Task: estimate the PBEsol ΔSCF on r2SCAN+rVV10 geometries result for an N atom (bonded to 2 C and In, and to Zn of the surface) of intact adsorbed In(NMe2)3 on bare amorphous InGaZnO4 (coverage 0.86 per nm²) (remark: not checked against measurements; one small patch, and a learned potential made the glass).
Answer: core-level N 1s binding-energy shift (relative to N bonded to 2 C and In in gaseous In(NMe2)3) 1.08 eV